[isotropic Eliashberg theory in r2SCAN] HfTaC2 (space group R-3m): superconducting transition temperature from isotropic Eliashberg theory = 3.6 K
[isotropic Eliashberg theory in PBEsol] L10 PtZn: superconducting transition temperature from isotropic Eliashberg theory = 0.0 K
[isotropic Eliashberg theory in PBEsol] trigonal NiCuAl₃ (space group P3m1): superconducting transition temperature from isotropic Eliashberg theory = 0.0 K
[isotropic Eliashberg theory in PBEsol] orthorhombic LaThBeSi₃ (space group Imm2): superconducting transition temperature from isotropic Eliashberg theory = 0.0 K